Q: What does r2SCAN shifted to the HSE06 gap give for monoclinic Cs₂Ba₂NpO₆ (C2/m)?
A: The zero-frequency electronic refractive index is 1.79, the high-frequency relative permittivity is 3.21, the refractive index at 589 nm is 1.82, the static electronic birefringence is 0.070, the refractive-index anisotropy at 589 nm is 0.076 and the Abbe number is 36.

Q: What does r2SCAN+rVV10 shifted to the HSE06 gap give for K2CaZnP2 (Ibam)?
A: The zero-frequency electronic refractive index is 2.54, the high-frequency relative permittivity is 6.46, the refractive index at 589 nm is 2.93, the static electronic birefringence is 0.173, the refractive-index anisotropy at 589 nm is 0.235 and the direct absorption edge (α = 1 μm⁻¹) is 2.37 eV.

Q: What does r2SCAN+rVV10 shifted to the HSE06 gap give for rhombohedral Pb₂SeBr₂ (R-3m)?
A: The zero-frequency electronic refractive index is 2.73, the high-frequency relative permittivity is 7.44, the refractive index at 589 nm is 3.05, the static electronic birefringence is 0.090, the refractive-index anisotropy at 589 nm is 0.104 and the direct absorption edge (α = 1 μm⁻¹) is 2.57 eV.

Q: What does r2SCAN shifted to the HSE06 gap give for cubic (NH₄)₂NaGaF₆ (Fm-3m)?
A: The zero-frequency electronic refractive index is 1.42, the high-frequency relative permittivity is 2.03, the refractive index at 589 nm is 1.43, the Abbe number is 100, the direct absorption edge (α = 1 μm⁻¹) is 8.74 eV and the calculated energy difference ΔE (absorption onset minus band gap) is 0.30 eV.

In experiments on K2Pb(SO4)2 (R-3m), the refractive index is 1.712 (palmierite, at 589 nm).
Task: estimate the r2SCAN shifted to the HSE06 gap result for palmierite (K₂Pb(SO₄)₂).
Answer: zero-frequency electronic refractive index 1.71, high-frequency relative permittivity 2.94, refractive index at 589 nm 1.73, static electronic birefringence 0.003, refractive-index anisotropy at 589 nm 0.005 and Abbe number 54

Task: estimate the r2SCAN shifted to the HSE06 gap result for Na4BiInO6 (C2).
Answer: zero-frequency electronic refractive index 1.89, high-frequency relative permittivity 3.56, refractive index at 589 nm 1.95, static electronic birefringence 0.053, refractive-index anisotropy at 589 nm 0.059 and Abbe number 17

Task: estimate the r2SCAN+U shifted to the HSE06 gap result for Cs3Ag2UBr9 (P-3m1).
Answer: zero-frequency electronic refractive index 1.90, high-frequency relative permittivity 3.62, refractive index at 589 nm 1.37, static electronic birefringence 0.021, refractive-index anisotropy at 589 nm 0.137 and direct absorption edge (α = 1 μm⁻¹) 1.89 eV

Q: What does r2SCAN shifted to the HSE06 gap give for monoclinic Pb₂WO₅ (C2/m)?
A: The zero-frequency electronic refractive index is 2.09, the high-frequency relative permittivity is 4.35, the refractive index at 589 nm is 2.15, the static electronic birefringence is 0.081, the refractive-index anisotropy at 589 nm is 0.091 and the Abbe number is 26.